According to hybrid DFT (HSE06), Ga on Al's site next to a vacancy of N in wurtzite AlN (P63mc) (charge 0, spin 1/2, about C1 symmetry, nucleus: Al with 3 N at 1.89 to 1.91 Å, 2.96 Å from the atom with the most spin) (remark: rough, as it's sensitive to the k-mesh; the isotropic part lacks core polarization) has an a_iso(²⁷Al) of -28.4 MHz and a ²⁷Al dipolar hyperfine coupling b (A∥ = a_iso + 2b) of 3.65 MHz.

At the DD-PBE0 on HSE06 geometries level, the Ca_{Al}–Ge_{Al} pair in alpha-aluminum oxide (R-3c) (charge +2, spin 1, about C1 symmetry, nucleus: Al with 6 O at 1.80 to 2.15 Å, 5.86 Å from the atom with the most spin) (remark: the isotropic part lacks core polarization) shows an a_iso(²⁷Al) of -13.8 MHz and a ²⁷Al dipolar hyperfine coupling b (A∥ = a_iso + 2b) of 0.33 MHz.